Computed values

Within EAM (force field), Co$_4$CuTi [F$\bar{4}$3m] (remark: without LO-TO splitting) is found to have an ω$_{max}$(Γ) of 439 cm^-1.
Within GGA-PBEsol, TaMo2O8 [C2/m] is found to have a DOS near E$_F$ (about ±0.4 eV) of 0.236 states/eV per atom.
Within GGA-PBEsol, HgPb$_3$Se$_4$ [P1] is found to have a volume of 27.8 Å³ per atom.
EuCu2Al [R-3m] was studied in WC, where its magnetic moment per atom equals 1.76 μ_B/atom.